{"formula": "melt-quenched amorphous InGaZnO4 (quench rate 3 K/ps)", "case": "metal with a share of the trapped electrons at interstitial H (charge -1; with two electrons trapped on metals)", "xc": "r²SCAN", "remark": "such values missed their lab check, which had only other elements; a learned potential made the glass; most sites may ionize in a larger cell; some sites aren't minima in HSE06; most sites include a lasting rearrangement of the glass; most sites are probably less stable than at charge +1", "mean magnitude of the ¹¹⁵In quadrupolar coupling constant C_Q over 33 sites where that atom is In [MHz]": 296, "magnitude of the ¹¹⁵In NQCC C_Q, lowest of 33 In-occupied sites [MHz]": 111, "upper end of the range of ¹¹⁵In C_Q magnitudes at 33 indium sites [MHz]": 496, "1σ variation over 33 In sites in the unsigned ¹¹⁵In NMR quadrupolar coupling C_Q [MHz]": 94, "mean absolute ¹¹⁵In NQCC (C_Q) for the 8 sites with 3 O in the first coordination shell [MHz]": 302, "mean absolute ¹¹⁵In NQCC (C_Q) for the 18 sites with 4 O in the first coordination shell [MHz]": 324}
{"formula": "amorphous In-Zn oxide (In:Zn = 1:1)", "case": "nearest metal to an H on metal at interstitial H (charge -1)", "xc": "LAK on r2SCAN geometries", "remark": "such values missed their lab check, which had only other elements; a learned potential made the glass; some sites aren't minima in HSE06; some sites include a lasting rearrangement of the glass; most sites probably have a lower form", "mean magnitude of the ¹¹⁵In quadrupolar coupling constant C_Q over 11 sites where that atom is In [MHz]": 251, "magnitude of the ¹¹⁵In NQCC C_Q, lowest of 11 In-occupied sites [MHz]": 147, "upper end of the range of ¹¹⁵In C_Q magnitudes at 11 indium sites [MHz]": 413, "1σ variation over 11 In sites in the unsigned ¹¹⁵In NMR quadrupolar coupling C_Q [MHz]": 85, "¹¹⁵In NQCC magnitude abs(C_Q), averaged over the 5 sites where it is bonded to 4 O and 1 H [MHz]": 243, "¹¹⁵In NQCC magnitude abs(C_Q), averaged over the 5 sites where it is bonded to 5 O and 1 H [MHz]": 279}